Computed values

compound; symmetry; case; functional; remark; result
monoclinic Y3GeTe2; #12; -; PET-OMat-S (machine-learned potential); -; incompressibility 59 GPa
gahnite (ZnAl2O4); -; point defect Nb_Zn, 1 out of 8; r²SCAN; doubtful: the moment doesn't fit the electron count, so bands are partly filled on this k-mesh; "total magnetization of the cell 2.482 μ_B; largest local spin magnetic moment μ_spin 1.782 μ_B"
cubic Ti3AuN; #221; point defect V_Au×, simulation box of 35 atoms; HSE; -; "total magnetization of the cell 5.222 μ_B; largest local spin magnetic moment μ_spin 0.620 μ_B"
tetragonal FeIn2O4; #141; -; rev-vdW-DF2; -; "electronic density of states near the Fermi level (within about 0.4 eV) 0.444 states/eV per atom; spin polarization P close to the Fermi level -94.37 %; largest local spin magnetic moment μ_spin 3.575 μ_B"
orthorhombic V3CrAl5; #44; -; LDA; -; total magnetic moment per atom 0.02 μ_B/atom
Ni2In3; P-3m1; (11-20) surface, 6.5 Å film; SevenNet-0 (machine-learned potential); -; E_surf 0.67 J m-2
tetragonal TiZnIn2; #123; point defect Mn_Ti, 12.5% Mn doping; HSE12s; doubtful: the cells may be in different spin or electronic states, so their differences needn't come from the stated change; electronic density of states near the Fermi level (within about 0.4 eV) 0.261 states/eV per atom
monoclinic Ge2ZrF8; #12; two-dimensional (2D) nanosheet, 3-layer slab; vdW-DF3-opt2; -; IP 7.30 eV
rhombohedral Y3N2; #166; point defect N_i×, simulation box of 35 atoms; r²SCAN; -; max. displacement of host atoms 0.129 angstrom
orthorhombic Ta3B4; #71; point defect S_B (3-fold site), 1 out of 20; HSE; doubtful: it includes the strain energy of another functional's geometry; energy of substitution 5.76 eV
(100) tetragonal SrPdAuAs2 surface; #129; film 8.9 angstroms in thickness; GGA-PBEsol; -; theoretical band-gap energy 0.00 eV
hexagonal HfRhAs; #189; -; PET-MAD-S 1.6 (machine-learned potential); -; "C44 77.73 GPa; Hill-averaged Poisson ratio 0.315; aggregate compressional wave velocity VP 4.668 km/s; vt (polycrystal) 2.427 km/s; Debye temperature (elastic) 319.8 K"